[RPBE//rev-vdW-DF2] SiHF₂ adsorbed on Si-terminated ZrSi₂(021) (c < a < b) (remark: the same calculation in rev-vdW-DF2 missed its lab check): formation energy taking HF(g), SiH₄(g) and H₂(g) as reference states = -2.62 eV
[DFT-HSE06] interstitial O near the interface of Al2SiO5 on GaN(0001), 0.0 Å into the amorphous Al2SiO5 from interface 2, the N face, (000-1), of GaN against Al2SiO5, bonded to 1 Al + 3 Ga at charge +2, bonded to 1 Ga + 2 Si at charge -2, Fermi level at the VBM of GaN, against O2 molecules (remark: one site in one model; includes a wider rearrangement of the stack; the defect moves or rebonds away from this site; its depth differs with its charge; not checked against measurements): E^f (q = +2) = -3.24 eV
[RPBE//rev-vdW-DF2] CCN/Pt(111) (remark: the same calculation in rev-vdW-DF2 missed its lab check): formation energy taking CH₄(g), NH₃(g) and H₂(g) as reference states = 4.42 eV
[r2SCAN+rVV10//rev-vdW-DF2] Ni(dmap) adsorbed on Al-terminated Ni2Al3(10-11), dmap: 1-dimethylamino-2-propoxide (remark: the same calculation in rev-vdW-DF2 missed its lab check): E_form (ref. Ni(s), CH₄(g), H₂O(g), NH₃(g), H₂(g)) = 2.18 eV